DFT results

| Formula | Space group | System | Functional | Result | lab value |
|---|---|---|---|---|---|
| HfSSe | C2/m | - | PET-OMat-S+D3(BJ) (machine-learned potential) | lowest zone-center optical phonon frequency (negative if imaginary) 55.37 cm-1 | - |
| Sr2PtTeO6 | I4/m | +1.5% (100) biaxial strain, out-of-plane dimension fixed | DFT (PBE) | average nearest-neighbour interatomic distance 2.207 Å; shortest Pt nearest-neighbour distance 2.080 Å; maximum distance from Pt to its first-shell neighbors 2.121 Å | - |
| B2 nickel monoaluminide | - | (110) in-plane biaxial strain of -1% | DFT (PBE) | density 5.955 g cm⁻³; average nearest-neighbour interatomic distance 2.481 Å; shortest Al nearest-neighbour distance 2.481 Å; maximum distance from Al to its first-shell neighbors 2.508 Å; lattice strain perpendicular to the (110) planes 0.634 % | unstrained NiAl (Pm-3m): density 5.9 g/cm³ (298 K) |
| GaN (gallium nitride) | - | strained +3.6% in shear between [0001] and [11-20] | DFT (PBE) | strain energy per atom 4.246 meV atom⁻¹; stress in shear 3.211 GPa | - |